DFT results

At the r2SCAN+rVV10 level, the reaction O-H* + Si2Cl6 → O-Si(SiCl3)Cl2* + HCl (first ligand exchange; SiCl3 = trichlorosilyl) on α-quartz SiO2(10-10) with 7.6 vicinal silanols per nm² (1.31 nm² surface cell) shows an outward dipole moment change Δμ per cell after the reaction step, relative to the surface before it, excluding any gas-phase product of 0.19 e Å.
According to r2SCAN+rVV10, the etch step (*Ge)(*Si)GeF2 + HF(g) → (*Si)GeF3 + *GeH (HF breaking the Ge-Ge back bond; once the site has reacted with 1 F2) on Si0.5Ge0.5(100)-(2×1), with one F on each dimer atom (at the Ge that starts bonded to F at 1.72, F at 1.78, Si at 2.40 and Ge at 2.43 Å, whose 2.43 Å bond breaks, 1.22 nm² cell) (remark: one random arrangement of the alloy) has a dipole change Δμ per cell along the outward surface normal (TS minus starting surface) of -0.02 e Å, a Hirshfeld partial charge on the reacting fluorine in the transition state of -0.10 e, a Hirshfeld partial charge on the reacting hydrogen in the transition state of 0.04 e and a μ_⊥(products adsorbed) − μ_⊥(initial surface) per cell, positive toward the vacuum of -0.05 e Å.
At the r2SCAN+rVV10 level, the etch step (*Si)2(*SiH)SiH + CF3(g) → (*Si)2(*SiH)Si• + CHF3(g) (CF3• taking H) on Si(100)-2×1 with the dangling bond of every dimer atom saturated by one H (1.18 nm² supercell) shows a dipole change Δμ per cell along the outward surface normal (TS minus starting surface) of -0.07 e Å, a Hirshfeld partial charge on the reacting silicon in the transition state of 0.06 e, a Hirshfeld partial charge on the reacting hydrogen in the transition state of -0.08 e, a Hirshfeld partial charge on the reacting carbon in the transition state of 0.26 e and an outward surface dipole change per cell from before to after the step, with any gas-phase product removed of -0.01 e Å.
According to r2SCAN+rVV10, the reaction O-H* + BMe3 → O-BMe2* + CH4 (first ligand exchange) on (0001) surface of α-Al2O3, hydroxylated with 15.3 bridging OH per nm² (1.37 nm² surface cell) has an outward dipole moment change Δμ per cell after the reaction step, relative to the surface before it, excluding any gas-phase product of -0.16 e Å.
At the r2SCAN+rVV10 level, the etch step (*Ge)2(*GeH)Ge• + FNO(g) → (*Ge)2(*GeH)GeF + NO(g) (the dangling bond taking F from FNO) on Ge(100)-(2×1), with one H on each dimer atom (1.28 nm² cell) shows an outward surface dipole change per cell from before to after the step, with any gas-phase product removed of -0.20 e Å.
According to r2SCAN+rVV10, the reaction GaCH3(g) → GaCH3* (adsorption of a growth species) on clean AlAs(001)-c(4×4)β (1.28 nm² cell) (remark: a bond of the slab itself opens) has a change in the cell's outward dipole (with the molecule adsorbed, from the slab before adsorption) of 0.03 e Å.
At the r2SCAN+rVV10 level, the reaction N-AlMe(NH2)* + NH3 → N-Al(NH2)2* + CH4 (co-reactant's ligand exchange; following N-H* + AlMe3 → N-AlMe2* + CH4 and then N-AlMe2* + NH3 → N-AlMe(NH2)* + CH4; the grafted Al is bonded to one N and two NH2 of the surface) on (0001)-oriented beta-Si3N4 with surface concentrations of 6.0 NH2/nm2 and 6.0 NH/nm2 (1.50 nm² surface cell) shows an outward dipole moment change Δμ per cell after the reaction step, relative to the surface before it, excluding any gas-phase product of 0.10 e Å.
At the r2SCAN+rVV10 level, the etch step *Al + *NH + HF(g) + H2O(g) → *Al-F + *NH-H + H2O(g) (HF splitting its H-F bond over Al and NH, with H2O as the proton's relay) on (10-10) face of AlN with one F adsorbed on each topmost Al site and one H on each topmost N site (0.93 nm² supercell) (remark: the saddle covers only a later part of the step) shows a dipole change Δμ per cell along the outward surface normal (TS minus starting surface) of 0.42 e Å.